First-principles data

formula, symmetry, system, method, net spin on all the Ga atoms [electrons], net spin on all the Mg atoms [electrons], net spin on all the O atoms [electrons]
cubic MgO, Fm-3m, "gallium on the magnesium site adjacent to a magnesium-site vacancy (Ga_Mg–V_Mg), +1 charge state, total spin 1, close to C2v", r2SCAN on HSE06 geometries, 0.00, -0.04, 2.04